Computed values

formula & symmetry & functional & result \\
\hline
Mn$_{5}$Sn$_{7}$ & I4mm, #107 & r2SCAN meta-GGA & magnetisation 0.50 T; spin polarisation at Fermi level -17 % \\
Ag$_{2}$FeTeO$_{6}$ & R$\bar{3}$, #148 & r2SCAN+U & magnetisation 0.61 T; spin polarisation at Fermi level -98 % \\
CsPd$_{2}$F$_{6}$ & Fd$\bar{3}$m, #227 & r2SCAN meta-GGA & magnetisation 0.22 T; spin polarisation at Fermi level 100 % \\
EuLuAgTe$_{3}$ & Cmcm, #63 & r2SCAN+rVV10 & magnetisation 0.47 T \\